Calculated properties

Within r2SCAN+U, KCuO2 in Cmcm is found to have a theoretical density of 3.24 g/cc and an energy above the convex hull of competing phases of -39 meV atom⁻¹.